Calculated properties

compound	symmetry	system	method	remark	energy of substitution [eV]
TiMoN₂	P-6	tungsten on the molybdenum site (site 1 of 3), 1/9 substitution	PET-OMAD-S (machine-learned potential)	-	0.2
InGa₂N₃	P6₃mc	zinc on the indium site, 1/6 substitution	PBE	doubtful: it includes the strain energy of another functional's geometry	0.6
Zn₂SiO₄-II	-	boron on the silicon site, 1/4 substitution	MACE-MPA-0 (machine-learned potential)	-	2.9
MgZnAl₄O₈	I-4m2	indium on the aluminum site, 1/8 substitution	PBE	doubtful: it includes the strain energy of another functional's geometry	4.6
WGeSi	Cm	gallium on the germanium site (site 2 of 5), 1/15 substitution	r2SCAN	-	-0.4
ordered WSe₁.₂₅Te₀.₇₅	P3m1	arsenic on the tellurium site (site 2 of 3), 1/9 substitution	PBE+D3(BJ)	-	0.6
ordered Ga₀.₅Al₀.₅P	R3m	tin on the phosphorus site (next to 3 Al and 1 Ga), +4.5% equibiaxial strain in (0001) ∥ cubic {111}, replacing 1 in every 14	SevenNet-l3i5 (machine-learned potential)	-	1.6
D022 VAl3	I4/mmm	Si substituting for Al (site 1 of 2), 1 in 27	revPBE	doubtful: it includes the strain energy of another functional's geometry	0.3